DFT (PBEsol) predicts that GeSi3 (P-4m2) has a shear modulus (VRH average) of 59.32 GPa, a Hill Young's modulus E_H of 145.2 GPa, an elastic modulus C11 of 175.0 GPa, an elastic modulus C12 of 30.75 GPa and an elastic modulus C13 of 57.68 GPa.
PBE+U gives RbCoRhF₆ (No. 74) a largest local spin magnetic moment μ_spin of 2.780 μB.
DFT (PBEsol) gives Mg₃SeTe₂ (No. 156) (+1% biaxial strain in the (0001) plane, other dimensions held) a lowest optical-branch frequency at the BZ center (negative for an imaginary mode) of 34.24 cm^-1, a direction-averaged optical dielectric constant of 5.388 and a long-wavelength refractive index n_∞ averaged over polarisation directions of 2.321.
PBE+U predicts that Li₃Ni₃MnO₈ (No. 12) has an enthalpy of formation of -1.60 eV atom⁻¹.